{"formula": "a-S28Ga25Si25Se22", "xc": "r²SCAN with HSE06's shift", "remark": "a learned potential made the glass; this method failed a lab check: Tauc gap, between like materials", "theoretical optical band gap (Tauc) [eV]": 1.71}
{"formula": "a-HfO2-TiO2-La2O3-BaO (24.4 mol% TiO2, 11.1 mol% La2O3 and 11.1 mol% BaO, balance HfO2)", "xc": "r²SCAN with HSE06's shift", "remark": "a learned potential made the glass", "theoretical optical band gap (Tauc) [eV]": 4.63, "n(633 nm)": 2.071}